Calculated properties

Sc3TiAu4 (P4/mmm), on the lattice of Sc3TiIr4 by PBEsol+DMFT -> largest long-lived d-shell local moment in the paramagnetic state 0.429 μB, largest equal-time local magnetic moment of any d shell 1.727 μB, mass enhancement m*/m 1.151
SrO (P63mc) by r2SCAN+D3(BJ)-ATM -> static relative permittivity 7 [experiment: SrO (Fm-3m): static permittivity = 13.3 (273 K, at 2 MHz)]
InAl₅P₆ (C222, orthorhombic) by PBEsol -> bulk elastic modulus 83 GPa
LaPtSn (P-6m2, hexagonal), under biaxial strain of -1.2% in the (11-20) plane by HSE06 (remark: without LO-TO splitting) -> ω_max(Γ) 178 cm^-1